DFT results

compound; case; theory; result
monoclinic P21/c Hf₀.₅Zr₀.₅O₂; +3% biaxial strain relative to the polar phase's (101) plane, lowest-energy orientation for this phase, one Hf₁₆Zr₁₆O₆₄ SQS cell; r2SCAN+rVV10; "mean qB(Hf) 2.72 e; mean qB(Zr) 2.68 e; mean qB(O) -1.35 e"
non-polar orthorhombic (Pbcn) HfO2; clamped to the polar phase's (011) plane at +1% biaxial strain, in its own lowest orientation; r2SCAN+rVV10; "mean qB(Hf) 2.74 e; mean qB(O) -1.37 e"